Simulation summary

DFT-PBE predicts that tetragonal perovskite TiBaO3 has a lowest zone-center optical phonon frequency (negative if imaginary) of -132.0 cm^-1, an average ε_∞ of 5.825, a polarization-averaged long-wavelength refractive index of 2.413 and an optical anisotropy Δn (n_e − n_o) of -0.223. Experimentally, it has an electronic permittivity of 5.4, a refractive index of 2.4 (average index) and a size of the birefringence of 0.055 (tetragonal, single crystal, at 589 nm, 298 K).
DFT-r2SCAN gives M'-TaGdO4 a lowest zone-center optical phonon frequency (negative if imaginary) of 106.5 cm^-1.
DFT-PBE predicts that TiWO4 (space group Cmmm) ([001] axis strained uniaxially by +1%) has an electronic DOS in a window of about ±0.2 eV centered on the Fermi energy of 0.603 states/eV per atom, a strain energy of 0.921 meV atom⁻¹ and a tension-positive uniaxial stress of 2.656 GPa.
DFT-PBE gives AlB2-type VB2 ([1-100] axis strained uniaxially by +1.6%) (remark: without LO-TO splitting) a highest Γ-point phonon frequency of 911 cm^-1.
DFT-PBEsol predicts that NbTa2VO8 (space group Cmm2) (+2% (001) biaxial strain, out-of-plane dimension fixed) has a calculated band gap E_g of 0.00 eV.
DFT-PBE predicts that fluorite-type PtSn2 (space group Fm-3m) has an elastic constant C44 of 20.77 GPa, a Poisson's ratio (Voigt–Reuss–Hill average) of 0.379, a longitudinal sound velocity v_l (polycrystalline) of 3.473 km s⁻¹, a shear sound speed (polycrystalline) of 1.532 km s⁻¹ and a Debye temperature (elastic) of 180.1 K.
DFT-PBEsol predicts that FeTiSr2O6 (space group P4/mmm) has a lowest zone-center optical phonon frequency (negative if imaginary) of 110.6 cm^-1.
DFT-r2SCAN gives GeSiCSn (space group Pmm2) (at 12 GPa) an a-axis lattice constant of 3.144 Å, a lattice constant b of 3.858 Å, a lattice parameter c of 5.368 Å, a crystal density of 5.902 g cm⁻³, a mean nearest-neighbour distance of 2.055 Å and a minimum first-shell coordination distance d_min of C of 1.860 Å.